compound; space group; system; functional; remark; result
Tl₂P₂S₆; No. 71; -; r²SCAN; -; "Tl-projected mean phonon frequency 33 cm⁻¹; P-projected mean phonon frequency 397 cm⁻¹; S-projected mean phonon frequency 225 cm⁻¹"
gahnite (ZnAl₂O₄); -; p-type carriers; HSE06 with spin–orbit coupling; -; "maximum PF/τ at 300 K 33 ×10¹⁰ W/(m K² s); maximum PF/τ at 600 K 69 ×10¹⁰ W/(m K² s); maximum PF/τ at 900 K 88 ×10¹⁰ W/(m K² s)"
Sc₂MoO₆; No. 136; -; r²SCAN; -; "ion-clamped dielectric constant 5.66; phonon contribution to the static permittivity 46.8; n 2.38; optical anisotropy Δn 0.096; sub-bandgap reflectance 0.166; α_e 15.3 Å³ per formula unit"
Gd₃Bi₅O₁₂; No. 217; -; r²SCAN; -; "avg. on-site spring constant k of Gd 193 N/m; avg. on-site spring constant k of Bi 276 N/m; avg. on-site spring constant k of O 161 N/m"
ZnWO₄; No. 15; -; r²SCAN+rVV10; -; "1D u_rms(Zn) at 0 K 0.045 Å; 1D u_rms(W) at 0 K 0.029 Å; 1D u_rms(O) at 0 K 0.056 Å"
CaLaNiFeO₆; No. 7; -; r²SCAN+U; -; "u_rms(Ni) along a at 298 K 0.058 Å; root-mean-square displacement of nickel atoms along b at 298 K 0.058 Å; rms vibrational amplitude of nickel in the c direction at 298 K 0.058 Å; u_rms(Fe) along a at 298 K 0.055 Å; root-mean-square displacement of iron atoms along b at 298 K 0.056 Å; rms vibrational amplitude of iron in the c direction at 298 K 0.056 Å"
CaCo2P2; I4/mmm; -; GGA-PBEsol; -; "a-axis resistivity at 300 K 25 uOhm cm; resistivity parallel to c at 300 K 15 uOhm cm"
Ga₄AsP₃; No. 215; -; r²SCAN; -; "powder d_eff 43.9 pm/V; d_max for E(2ω) ∥ E(ω) 60.0 pm/V; n 3.134; Miller δ 0.064 pm/V"
Ba3Ga3TaSi2O14; P321; at 600 K; r²SCAN; -; "cutoff frequency for 50% of the phonon heat transport 45 cm⁻¹; cutoff frequency for 90% of the phonon heat transport 170 cm⁻¹"
As₂Se₃; No. 166; conduction electrons; r²SCAN with spin–orbit coupling; The undoped crystal's own electrons and holes change the coefficient by 10 μV/K or more up to 10¹⁸ per cm³ at 600 K and up to 10¹⁹ at 900 K, and the second set's often at heavier doping and lower temperature too. Those values hang on the gap, and on giving electrons and holes the same relaxation time. r2SCAN usually makes a gap too narrow. HSE06 gives these bands a gap of 0.74 eV; "thermopower at 900 K for a doping level of 1e+18 cm⁻³ -125 μV/K; thermopower at 900 K for a doping level of 1e+19 cm⁻³ -313 μV/K; thermopower at 900 K for a doping level of 1e+20 cm⁻³ -236 μV/K; thermopower at 900 K for a doping level of 1e+21 cm⁻³ -122 μV/K"
KCrV2O7; P2/c; at 300 K; r²SCAN+U; -; "κ_L along a in a single 100 nm grain 1.1 W m⁻¹ K⁻¹; lattice thermal conductivity along the b axis within a single 100 nm grain 3.7 W m⁻¹ K⁻¹; grain-interior phonon thermal conductivity parallel to c at 100 nm grain size 4.8 W m⁻¹ K⁻¹"
Cu₂GaAlTe₄; No. 121; temperature: 600 K; r²SCAN+rVV10; -; "third-order anharmonic force in classically sampled thermal configurations as a percent of the harmonic force 29; four-phonon percentage of the total scattering rate of heat-carrying phonons 28; off-diagonal contribution to lattice thermal conductivity in percent 2"